Calculated properties

Formula & Symmetry & Case & Method & Surface energy [J/m2] \\
\hline
tetragonal ThBi$_2$ & P4/nmm, No. 129 & (001) slab & r2SCAN+rVV10 & 0.76 \\